## GaN (gallium(III) nitride), iron on the gallium site next to arsenic on the nitrogen site, charge +1, spin 2, about C3v symmetry, nucleus: Ga with 3 N at 1.92 to 1.93 Å and 1 As at 2.32 Å, 3.83 Å from the atom with the most spin, mean of 3 alike
HSE06 results
remark: may be spin-contaminated; the isotropic part lacks core polarization
⁶⁹Ga principal hyperfine coupling constant (smallest in magnitude): 7.34 MHz
middle principal value of A(⁶⁹Ga) by magnitude: 7.53 MHz
⁶⁹Ga principal hyperfine coupling constant (largest in magnitude): 9.81 MHz